Computed values

crystal  symmetry  functional  result
tetragonal Mg2Pd9Sn  P4/mmm  r²SCAN  avg. Bader vol. (Mg) 5.4 Å³; avg. Bader vol. (Pd) 17.8 Å³; avg. Bader vol. (Sn) 15.2 Å³
tetragonal Ti2RhZn  P4/mmm  r²SCAN  CIE L* 77; CIELAB a* 3; CIELAB b* (+ yellow, − blue) 8; C*_ab 8
tetragonal CaAuGaAl2  I4mm  r²SCAN  heat of formation -0.62 eV per atom
Sr5Te4Se  I4/mmm  r2SCAN+rVV10  valence-band separation E_v1 − E_v2 0.00 eV